Calculated properties

NbIr (space group Pmma), (001) surface, ending in Nb over 2 Ir
functional: r²SCAN
workfunction: 4.32 eV

CuLa₂Ge₆ (space group Amm2), (100) face, CuGe₄ termination above La₂Ge₂
functional: r²SCAN
workfunction: 4.86 eV